First-principles data

According to r2SCAN meta-GGA, a neutral Sb vacancy (site 3 of 3) in tetragonal Rh3MnLa2Sb4 (space group P-4m2) (30-atom cell, from the pure elements) has a defect formation enthalpy ΔHf of 3.08 eV.